Task: estimate the rigid-ion Morse (force field) result for Sn3GeO8 (R-3) (remark: without LO-TO splitting).
Answer: ω_max(Γ) 815 1/cm

Task: estimate the optB88-vdW result for Hf3Ti5Si8 (Pmm2).
Answer: N(E) within ~0.4 eV of E_F 0.528 states/eV per atom

Task: estimate the DFT (PBEsol) result for Pb2ZrHfO6 (Pmm2) ((001) plane strained biaxially by -2%).
Answer: strain-induced change in total energy 8.603 meV atom⁻¹ and mean in-plane stress σ_∥ (positive = tensile) -4.476 GPa

Task: estimate the DFT-LDA result for Sc2Ge2S5 (P-3m1).
Answer: bulk elastic modulus 54 GPa